At the r2SCAN+rVV10 level, the ZrO2(110) (polar orthorhombic hafnia type)–Rh(111) interface (remark: this method failed a lab check: a work of adhesion's change between two substrates) shows a work of separation of 1.81 J m⁻², a min(W_sep, 2γ_metal) of 1.81 J m⁻² and a contact angle (CA) of 109 deg.
At the r2SCAN+rVV10 with HSE06 band edges level, the cubic CsF(100)/cubic ZnS(110) heterojunction shows a valence band lineup (film measured from the substrate) of -1.62 eV and a conduction band lineup (film measured from the substrate) of 2.32 eV.
According to r2SCAN+rVV10 with HSE06 band edges, the cubic SrSe(100)/cubic Lu2Ti2O7(100) heterojunction has a valence band lineup (film measured from the substrate) of 1.44 eV and a conduction band lineup (film measured from the substrate) of 0.11 eV.
According to r²SCAN, the crystalline NiOs/a-ZrO2 interface, with 2 interfacial O atoms per nm² (remark: a learned potential made the glass; this method failed its lab check) has an effective work function of 4.719 eV.
At the r2SCAN+rVV10 level, hexagonal NbB2(11-20) grown on orthorhombic La3TaO7(110) shows a shortest interfacial contact distance of 1.84 Å and a dipole-induced potential shift at the interface of 2.05 eV.
According to r2SCAN+rVV10 with dielectric-dependent hybrid r2SCAN band edges, the tetragonal CuAlSe2(110)/cubic ZnSe(110) heterojunction has a valence band lineup (film measured from the substrate) of 0.58 eV.
According to r2SCAN+rVV10 with HSE06 band edges, the rhombohedral Ga2O3(01-12)/orthorhombic Si2N2O(110) heterojunction has a valence band lineup (film measured from the substrate) of -1.05 eV and a conduction band lineup (film measured from the substrate) of -3.07 eV.
According to r2SCAN with HSE06 band edges, the crystalline W3TaC4/a-ZrO2 interface, with 2 interfacial O atoms per nm² (remark: a learned potential made the glass; doubtful) has a p-type barrier height of 3.259 eV.
According to r²SCAN, the crystalline Pt/a-Al2O3 interface (remark: a learned potential made the glass; this method failed its lab check) has an effective work function of 5.896 eV.
According to r2SCAN+rVV10, cubic Ti3AlC(100) grown on hexagonal HfB2(10-11) has a work of separation of 4.09 J m⁻², a shortest interfacial contact distance of 1.58 Å and a contact potential difference Φ(film) − Φ(substrate) of 0.03 eV.
According to r2SCAN+rVV10, orthorhombic TiGe2(111) grown on tetragonal Cr5B3(112) has a work of separation of 4.13 J m⁻², a shortest interfacial contact distance of 2.25 Å and a contact potential difference Φ(film) − Φ(substrate) of -0.59 eV.
According to r2SCAN with hybrid band edges, the a-Ge0.9Zr0.1O2/MoS2 monolayer interface (remark: a learned potential made the glass; this method failed its lab check) has a conduction band lineup (insulator measured from the semiconductor) of 1.04 eV and a valence band lineup (semiconductor measured from the insulator) of 3.397 eV.
According to r2SCAN+rVV10, hexagonal Ti2AlC(0001) grown on rhombohedral Al2O3(0001) (remark: this method failed a lab check: work of separation) has a work of separation of 1.74 J m⁻².
According to r2SCAN+rVV10, the scheelite-type CaMoO4(112)–Co(0001) interface (remark: the interface didn't stay intact; this method failed a lab check: a work of adhesion's change between two substrates) has a work of separation of 1.09 J m⁻², a min(W_sep, 2γ_metal) of 1.09 J m⁻² and a contact angle (CA) of 125 deg.
According to r2SCAN+rVV10, I41/amd Sn(100) on F-43m CdTe(110) has a shortest interfacial contact distance of 2.96 Å and a dipole-induced potential shift at the interface of -0.61 eV.
At the r2SCAN+rVV10 level, the β-YF3-type YF3(001)–Re(0001) interface shows an equilibrium interfacial distance d0 of 2.24 Å.
At the r2SCAN+rVV10 with HSE06 band edges level, the tetragonal MgSiAs2(001)/cubic NdN(100) heterojunction (remark: 4f levels left out) shows a valence band lineup (film measured from the substrate) of 0.25 eV and a conduction band lineup (film measured from the substrate) of 1.51 eV.
At the r2SCAN with HSE06 band edges level, the crystalline Hf3YC4/a-HfO2 interface, with 4.5 interfacial O atoms per nm² (remark: a learned potential made the glass; doubtful) shows a p-type barrier height of 4.494 eV.
At the r2SCAN+rVV10 with dielectric-dependent hybrid r2SCAN band edges level, P-4m2 InGaSb2(112) [zincblende (110)] on F-43m AlSb(110) (remark: not checked against measurements) shows a valence band lineup (film measured from the substrate) of 0.64 eV and a conduction band lineup (film measured from the substrate) of -0.98 eV.
According to r2SCAN+rVV10, Ir(111) on KCl(001) (rock salt structure) (remark: this method failed a lab check: a work of adhesion's change between two substrates) has a work of separation of 0.46 J m⁻², a min(W_sep, 2γ_metal) of 0.46 J m⁻² and a contact angle (CA) of 147 deg.
According to r2SCAN+rVV10, tetragonal CrO2(100) grown on orthorhombic PtGe2(110) has a work of separation of 2.06 J m⁻², a shortest interfacial contact distance of 1.83 Å and a contact potential difference Φ(film) − Φ(substrate) of 1.92 eV.
At the r2SCAN+rVV10 with HSE06 band edges level, the orthorhombic P(010)/TiO2(101) [I4_1/amd] heterojunction shows a valence band lineup (film measured from the substrate) of 3.38 eV and a conduction band lineup (film measured from the substrate) of 0.18 eV.
According to r²SCAN, the Ir3Ni/a-HfSiO4 interface (remark: a learned potential made the glass) has a work function of the metal surface exposed by separating the interface of 4.909 eV and an unrelaxed work of adhesion of 1.069 J m⁻².
At the a dielectric-dependent hybrid+SOC level, the BaHf0.75Ge0.25O3/BaSnO3 interface, strained to NdScO3 (001) (remark: this method failed a lab check: barrier for electrons) shows a conduction band lineup (second layer measured from the first layer) of -2.610 eV.